Relaxed structures from a DFT study of interstitial Cu at the Al core of the perfect 60° dislocation in AlAs (F-43m)

They can include metastable forms and reference structures, such as a clean host or a free molecule. Learned potentials proposed many of the starting structures, and made any amorphous part.

The defect in the dipole's cell (Al288As288Cu, net moment 1 μB), relaxed in r2SCAN:
577
Lattice="18.933 -19.7561 -0.9002 22.6942 19.7561 0.4501 0 0 16.0645" pbc="T T T"
As 24.833 -0.432 -0.253
As 23.023 -3.705 -0.014
Al 18.328 -2.873 -0.027
Al 25.332 -2.867 -0.006
As 20.883 -6.99 0.148
Al 23.192 -6.169 0.121
As 16.087 -3.746 0.069
As 20.668 -16.872 0.209
Al 23.042 -16.037 0.206
As 23.206 -13.567 0.23
Al 25.566 -12.774 0.24
As 25.62 -10.28 0.214
Al 20.943 -9.452 0.214
Al 27.963 -9.444 0.247
As 27.969 -6.923 0.178
Al 16.265 -6.189 0.22
Al 30.306 -6.002 0.237
As 30.344 -3.434 0.153
Al 16.151 -16.042 0.276
As 16.294 -13.589 0.332
Al 18.599 -12.744 0.266
As 18.637 -10.286 0.266
Al 14.068 -9.488 0.393
As 14.007 -7.062 0.399
Al 11.623 -3.009 0.428
Al 32.869 -2.789 0.428
As 11.117 -0.629 0.355
Cu 31.211 0.841 0.448
As 11.779 -10.307 0.52
Al 9.459 -6.374 0.628
As 40.49 -0.439 0.593
Al 36.012 0.473 0.647
As 7.139 -7.058 0.737
As 33.584 -0.371 0.679
As 9.448 -3.99 0.757
As 36.528 2.883 0.794
Al 5.162 -2.841 0.89
Al 34.488 7.038 0.911
Al 1.228 0.448 1.046
Al 32.199 3.932 0.977
As 32.168 6.332 1.015
As 5.74 -0.426 1.083
Al 8.181 0.34 1.082
As 8.853 2.758 1.132
As 29.981 2.978 1.126
Al 29.842 10.287 1.114
Al 11.358 3.461 1.248
As 11.331 6.01 1.229
Al 27.572 7.092 1.189
As 13.672 9.454 1.24
As 27.538 9.512 1.21
As 25.326 6.18 1.309
Al 13.662 6.932 1.297
As 20.68 9.449 1.332
Al 16.02 10.272 1.305
Al 22.988 10.291 1.306
As 16.089 12.76 1.301
As 23.044 12.75 1.333
Al 18.449 13.565 1.345
Al 25.35 13.611 1.293
As 16.249 2.844 1.427
Al 25.468 3.731 1.387
As 18.41 6.154 1.369
Al 20.72 6.985 1.364
As 18.658 16.031 1.399
As 25.532 16.065 1.373
Al 21.036 16.883 1.411
As 14.413 -0.525 1.524
As 23.22 2.86 1.47
Al 18.559 3.687 1.458
Al 16.656 0.392 1.629
As 21.347 -0.441 1.713
Al 23.607 0.419 1.705
As 28.26 -0.384 1.759
As 19.514 -3.714 2.003
As 26.616 -3.66 2.044
Al 21.794 -2.879 1.964
As 24.4 -6.98 2.144
Al 19.703 -6.169 2.149
Al 14.914 -2.913 2.058
Al 28.959 -2.766 2.102
Al 19.561 -16.033 2.227
Al 22.057 -12.741 2.24
As 22.108 -10.273 2.224
Al 24.437 -9.457 2.213
As 17.421 -7.013 2.228
Al 26.725 -6.139 2.167
As 17.231 -16.9 2.266
As 19.729 -13.573 2.267
As 29.123 -10.324 2.272
Al 17.491 -9.462 2.279
As 31.48 -6.889 2.272
Al 15.19 -12.742 2.355
As 15.203 -10.304 2.386
Al 12.861 -6.264 2.424
Al 33.864 -6.143 2.401
As 12.737 -3.846 2.417
As 34.038 -3.661 2.434
Al 10.629 -9.532 2.549
Al 36.477 -2.87 2.509
As 10.601 -7.13 2.611
As 37.075 -0.45 2.611
Al 39.435 0.423 2.612
Al 30.096 0.898 2.652
Al 6.05 -6.213 2.768
Al 8.444 -3.102 2.802
Al 32.678 0.687 2.762
Al 35.512 3.781 2.834
As 6.13 -3.779 2.875
As 35.588 6.208 2.901
As 33.211 3.061 2.972
Al 31.024 7.109 3.042
As 9.011 -0.729 3.106
As 2.294 -0.409 3.055
Al 4.675 0.443 3.088
As 5.243 2.873 3.113
Al 7.677 3.629 3.137
As 30.994 9.516 3.1
Al 28.789 3.899 3.159
As 7.788 6.122 3.155
As 28.733 6.313 3.162
Al 10.161 6.903 3.22
Al 12.508 10.332 3.23
Al 26.41 10.319 3.236
As 12.664 2.732 3.287
As 14.884 6.13 3.326
Al 24.175 7.008 3.321
As 17.193 9.446 3.323
As 24.126 9.46 3.306
Al 19.523 10.271 3.34
As 26.439 12.757 3.286
Al 13.13 0.266 3.433
As 26.623 2.868 3.381
Al 14.991 3.643 3.398
As 21.891 6.16 3.376
Al 17.215 6.967 3.366
As 19.591 12.739 3.354
Al 21.922 13.58 3.35
As 22.128 16.041 3.414
Al 24.467 16.917 3.396
As 19.768 2.86 3.489
Al 22.049 3.702 3.465
As 17.881 -0.44 3.682
Al 20.15 0.413 3.688
Al 26.999 0.425 3.71
As 24.764 -0.449 3.757
As 23.013 -3.715 4.002
Al 18.328 -2.872 3.99
Al 25.319 -2.871 4.008
Al 23.187 -6.176 4.137
As 16.088 -3.745 4.085
As 20.669 -16.873 4.229
Al 23.042 -16.037 4.224
As 23.206 -13.567 4.248
As 25.622 -10.279 4.231
Al 20.939 -9.457 4.23
As 20.878 -6.995 4.164
As 27.973 -6.918 4.195
Al 16.266 -6.187 4.236
As 30.365 -3.417 4.165
Al 16.143 -16.05 4.287
As 16.292 -13.596 4.347
Al 25.566 -12.773 4.257
Al 18.596 -12.748 4.281
As 18.633 -10.29 4.282
Al 27.964 -9.44 4.264
Al 30.31 -5.987 4.254
Al 14.071 -9.483 4.408
As 14.009 -7.057 4.415
Al 11.622 -3.009 4.444
Al 32.923 -2.771 4.442
As 11.116 -0.629 4.371
As 11.783 -10.294 4.536
Al 9.459 -6.374 4.645
As 40.482 -0.437 4.626
Al 36.045 0.42 4.636
As 33.704 -0.407 4.653
As 7.138 -7.059 4.753
As 9.448 -3.99 4.773
As 36.536 2.849 4.805
Al 5.162 -2.841 4.907
Al 34.488 7.053 4.927
Al 32.16 3.979 5.003
As 32.169 6.374 5.032
As 5.74 -0.426 5.101
Al 8.181 0.341 5.098
Al 1.224 0.447 5.071
As 8.854 2.758 5.149
Al 29.843 10.285 5.131
As 29.882 3.232 5.185
As 11.331 6.011 5.245
Al 27.582 7.077 5.205
As 27.542 9.502 5.225
Al 11.358 3.462 5.264
As 25.33 6.18 5.321
Al 13.663 6.933 5.314
As 20.682 9.449 5.349
As 13.673 9.455 5.256
Al 16.019 10.277 5.322
Al 22.99 10.29 5.322
As 23.045 12.75 5.349
As 16.086 12.766 5.32
Al 25.351 13.61 5.31
Al 30.329 0.854 5.398
As 16.251 2.845 5.444
Al 25.47 3.732 5.379
As 18.412 6.154 5.386
Al 20.722 6.985 5.381
Al 18.446 13.569 5.364
As 18.651 16.036 5.421
As 25.532 16.064 5.391
Al 21.031 16.885 5.431
As 14.414 -0.524 5.541
As 23.221 2.859 5.484
Al 18.561 3.686 5.476
Al 16.657 0.392 5.647
As 21.345 -0.44 5.74
As 28.255 -0.349 5.744
Al 23.606 0.419 5.735
As 19.514 -3.715 6.02
Al 21.793 -2.878 5.981
As 26.616 -3.653 6.053
Al 14.915 -2.912 6.074
Al 28.95 -2.732 6.088
Al 19.555 -16.034 6.244
As 22.107 -10.273 6.24
Al 24.437 -9.455 6.229
As 17.421 -7.013 6.244
As 24.401 -6.978 6.159
Al 19.702 -6.17 6.165
Al 26.727 -6.132 6.18
As 17.224 -16.903 6.282
As 19.727 -13.574 6.282
Al 22.056 -12.741 6.256
As 29.123 -10.324 6.288
Al 17.49 -9.462 6.295
As 31.479 -6.889 6.287
Al 15.188 -12.744 6.367
As 15.204 -10.305 6.401
Al 12.863 -6.262 6.44
Al 33.861 -6.139 6.424
As 12.737 -3.844 6.434
As 34.03 -3.66 6.472
Al 36.466 -2.868 6.534
Al 10.63 -9.528 6.565
As 10.602 -7.127 6.628
Al 39.413 0.422 6.647
Al 32.583 0.673 6.589
As 37.047 -0.449 6.659
Al 6.05 -6.214 6.784
Al 8.444 -3.102 6.819
Al 35.496 3.773 6.822
As 6.13 -3.78 6.892
As 33.21 3.032 6.942
As 35.589 6.203 6.907
As 9.011 -0.729 7.122
As 2.294 -0.41 7.076
Al 4.675 0.443 7.106
As 5.244 2.873 7.13
Al 31.022 7.118 7.066
As 30.995 9.524 7.122
Al 7.678 3.629 7.154
Al 28.745 3.944 7.205
As 7.788 6.122 7.171
As 28.723 6.35 7.219
Al 10.162 6.903 7.236
Al 12.507 10.334 7.245
As 12.664 2.732 7.303
As 14.885 6.131 7.342
Al 24.18 7.006 7.337
As 17.193 9.448 7.339
As 24.128 9.458 7.322
Al 26.414 10.313 7.252
As 26.441 12.752 7.302
Al 13.131 0.267 7.45
As 26.593 2.914 7.411
Al 14.992 3.643 7.414
As 21.894 6.161 7.393
Al 17.216 6.969 7.382
Al 19.524 10.271 7.356
As 19.59 12.74 7.37
Al 21.921 13.58 7.367
As 22.126 16.04 7.431
Al 24.466 16.916 7.413
As 19.772 2.861 7.507
Al 22.055 3.704 7.481
As 17.88 -0.439 7.702
Al 20.149 0.413 7.71
Al 27.064 0.507 7.7
As 24.832 -0.424 7.771
As 23.022 -3.704 8.017
Al 18.328 -2.872 8.006
Al 25.329 -2.859 8.017
As 16.088 -3.746 8.102
As 20.667 -16.874 8.244
Al 23.041 -16.038 8.24
As 25.62 -10.28 8.246
Al 20.941 -9.454 8.245
As 20.883 -6.991 8.18
As 27.97 -6.921 8.208
Al 23.191 -6.168 8.152
As 30.345 -3.423 8.166
Al 16.131 -16.053 8.296
As 23.205 -13.568 8.263
Al 25.565 -12.773 8.273
Al 18.593 -12.748 8.296
As 18.634 -10.29 8.297
Al 27.963 -9.442 8.279
Al 16.266 -6.188 8.252
Al 30.304 -5.988 8.264
As 16.289 -13.598 8.361
Al 14.069 -9.487 8.423
As 14.008 -7.06 8.431
As 11.117 -0.628 8.387
As 11.781 -10.303 8.55
Al 11.623 -3.007 8.461
Al 32.877 -2.75 8.457
As 40.478 -0.44 8.648
As 33.514 -0.337 8.628
Al 35.925 0.438 8.639
Al 9.46 -6.372 8.661
As 7.139 -7.055 8.771
As 9.449 -3.989 8.79
As 36.516 2.851 8.807
Al 5.162 -2.842 8.924
Al 34.487 7.042 8.933
Al 32.184 3.938 8.977
As 32.171 6.34 9.041
As 5.741 -0.427 9.118
Al 8.182 0.34 9.115
Al 1.22 0.448 9.089
As 8.854 2.758 9.165
As 29.915 3.146 9.155
Al 27.576 7.098 9.245
Al 29.843 10.29 9.151
Al 11.358 3.462 9.28
As 11.331 6.011 9.261
As 25.327 6.191 9.349
Al 13.662 6.934 9.329
As 13.672 9.455 9.271
As 27.539 9.517 9.256
Al 16.019 10.276 9.339
Al 22.991 10.289 9.338
As 16.086 12.764 9.338
Al 25.353 13.607 9.326
Al 25.458 3.745 9.417
As 18.413 6.155 9.402
Al 20.723 6.985 9.397
As 20.683 9.449 9.365
As 23.046 12.748 9.365
Al 18.446 13.568 9.382
As 18.65 16.033 9.44
As 25.533 16.062 9.406
Al 21.028 16.883 9.449
As 16.252 2.845 9.46
As 23.218 2.86 9.509
Al 18.562 3.688 9.492
As 14.414 -0.525 9.557
Al 16.657 0.393 9.664
Al 23.63 0.422 9.74
As 21.364 -0.436 9.753
As 28.251 -0.371 9.764
As 19.518 -3.711 10.036
Al 21.798 -2.876 9.996
Al 30.226 0.928 10.013
As 26.617 -3.655 10.069
Al 14.915 -2.912 10.09
Al 28.96 -2.764 10.111
Al 24.437 -9.455 10.245
As 24.401 -6.977 10.175
Al 19.705 -6.167 10.181
Al 26.727 -6.136 10.194
As 17.217 -16.903 10.29
Al 19.551 -16.035 10.256
As 19.725 -13.574 10.297
Al 22.054 -12.741 10.271
As 22.107 -10.272 10.255
As 29.123 -10.324 10.303
Al 17.493 -9.459 10.31
As 17.424 -7.01 10.26
As 31.478 -6.888 10.299
Al 15.193 -12.739 10.382
As 15.206 -10.301 10.416
Al 33.858 -6.134 10.435
As 12.738 -3.846 10.45
Al 12.862 -6.263 10.455
As 34.019 -3.647 10.475
Al 36.457 -2.867 10.547
Al 10.631 -9.532 10.578
As 10.602 -7.13 10.643
As 36.99 -0.436 10.647
Al 39.382 0.425 10.65
Al 32.629 0.704 10.701
Al 6.05 -6.213 10.803
Al 8.444 -3.103 10.835
Al 35.52 3.787 10.833
As 6.131 -3.78 10.909
As 35.593 6.213 10.923
As 33.231 3.059 10.959
As 9.012 -0.73 11.138
As 2.294 -0.41 11.091
Al 4.675 0.443 11.122
As 5.242 2.873 11.146
Al 31.033 7.107 11.071
As 30.998 9.515 11.135
Al 7.677 3.629 11.17
Al 28.79 3.904 11.198
As 7.787 6.122 11.187
As 28.743 6.314 11.232
As 12.664 2.732 11.319
Al 10.161 6.903 11.251
As 24.126 9.462 11.342
Al 12.507 10.334 11.26
Al 26.411 10.319 11.279
As 26.44 12.757 11.323
As 26.618 2.909 11.429
Al 14.991 3.643 11.429
As 14.884 6.131 11.358
As 21.892 6.161 11.411
Al 17.215 6.968 11.398
Al 24.175 7.011 11.36
As 17.193 9.447 11.355
Al 19.523 10.271 11.372
As 19.591 12.739 11.387
Al 21.922 13.579 11.382
As 22.127 16.039 11.447
Al 24.467 16.916 11.427
Al 13.13 0.266 11.465
As 19.77 2.861 11.525
Al 22.051 3.704 11.503
As 17.886 -0.438 11.716
Al 20.157 0.414 11.722
Al 27.058 0.496 11.738
As 24.832 -0.431 11.795
As 23.024 -3.704 12.034
Al 18.33 -2.871 12.022
Al 25.333 -2.865 12.037
As 16.09 -3.744 12.118
As 20.884 -6.989 12.196
As 27.967 -6.924 12.225
Al 23.192 -6.168 12.169
As 30.34 -3.438 12.194
As 20.661 -16.873 12.258
Al 16.146 -16.048 12.312
Al 23.038 -16.038 12.255
As 23.203 -13.568 12.279
Al 25.564 -12.774 12.289
Al 18.597 -12.745 12.312
As 18.636 -10.287 12.313
As 25.619 -10.281 12.262
Al 20.942 -9.452 12.262
Al 27.962 -9.445 12.295
Al 16.267 -6.187 12.268
Al 30.303 -6.004 12.283
As 16.292 -13.593 12.377
Al 14.071 -9.484 12.438
As 14.009 -7.058 12.447
As 11.117 -0.63 12.403
Al 11.622 -3.01 12.477
Al 32.865 -2.8 12.481
As 11.783 -10.299 12.566
As 40.461 -0.435 12.65
Al 9.459 -6.376 12.677
As 33.545 -0.385 12.668
Al 35.965 0.446 12.675
As 7.14 -7.063 12.787
As 9.448 -3.992 12.806
As 36.53 2.86 12.822
Al 5.163 -2.84 12.939
Al 34.493 7.048 12.95
Al 32.201 3.954 12.993
As 5.744 -0.427 13.132
Al 8.184 0.34 13.131
Al 1.212 0.449 13.099
As 32.175 6.351 13.059
As 8.855 2.758 13.181
As 29.953 3.105 13.184
Al 29.845 10.281 13.165
Al 11.358 3.462 13.296
As 11.331 6.011 13.277
Al 13.662 6.934 13.345
Al 27.587 7.073 13.256
As 13.672 9.456 13.287
As 27.544 9.498 13.269
As 16.085 12.768 13.35
Al 25.35 13.613 13.342
Al 25.471 3.741 13.435
As 18.41 6.153 13.418
As 25.33 6.186 13.364
Al 20.719 6.985 13.413
As 20.68 9.448 13.38
Al 16.018 10.278 13.353
Al 22.987 10.29 13.355
As 23.045 12.749 13.382
Al 18.445 13.57 13.396
As 25.534 16.066 13.422
As 16.249 2.844 13.475
As 23.227 2.86 13.524
Al 18.558 3.686 13.508
As 18.648 16.039 13.452
Al 21.027 16.885 13.462
As 14.413 -0.526 13.572
Al 16.656 0.392 13.677
As 21.363 -0.436 13.769
As 28.295 -0.364 13.792
Al 23.629 0.422 13.763
Al 21.799 -2.875 14.013
As 19.519 -3.71 14.052
As 26.621 -3.653 14.089
Al 14.914 -2.913 14.106
Al 28.964 -2.767 14.144
As 24.402 -6.975 14.192
Al 19.706 -6.165 14.197
Al 26.729 -6.135 14.213
As 17.217 -16.899 14.314
Al 19.553 -16.033 14.275
As 19.726 -13.573 14.314
Al 22.055 -12.74 14.288
As 22.108 -10.271 14.272
As 29.123 -10.326 14.32
Al 17.496 -9.455 14.327
Al 24.438 -9.455 14.261
As 17.425 -7.007 14.276
As 31.478 -6.893 14.319
Al 30.217 0.967 14.255
Al 15.205 -12.729 14.4
As 15.209 -10.294 14.433
Al 12.862 -6.265 14.472
Al 33.86 -6.143 14.455
As 12.737 -3.847 14.466
As 34.024 -3.656 14.497
Al 10.631 -9.534 14.597
Al 36.464 -2.87 14.566
As 10.602 -7.132 14.66
As 37.008 -0.438 14.678
Al 39.398 0.427 14.669
Al 32.838 0.74 14.705
Al 6.05 -6.213 14.816
As 6.131 -3.78 14.924
Al 8.444 -3.103 14.851
Al 35.565 3.815 14.852
As 35.603 6.234 14.942
As 33.273 3.108 14.977
As 2.296 -0.409 15.097
Al 4.676 0.444 15.134
Al 31.034 7.104 15.093
As 9.012 -0.73 15.154
As 5.242 2.873 15.16
Al 7.677 3.629 15.185
Al 28.804 3.886 15.233
As 7.787 6.122 15.203
As 30.997 9.512 15.153
As 12.663 2.732 15.335
As 28.749 6.298 15.25
Al 10.161 6.902 15.267
Al 12.507 10.33 15.278
Al 26.408 10.321 15.284
As 26.439 12.758 15.334
As 26.626 2.9 15.447
Al 14.989 3.643 15.446
As 14.883 6.13 15.374
As 21.889 6.16 15.425
Al 17.214 6.967 15.413
Al 24.172 7.008 15.373
As 17.192 9.446 15.369
As 24.125 9.46 15.356
Al 19.522 10.27 15.388
As 19.591 12.738 15.399
Al 21.922 13.58 15.397
Al 24.468 16.918 15.442
Al 13.13 0.266 15.481
As 19.768 2.86 15.538
Al 22.05 3.704 15.515
As 22.13 16.04 15.458
As 17.879 -0.44 15.729
Al 20.147 0.412 15.734
Al 27.066 0.484 15.765
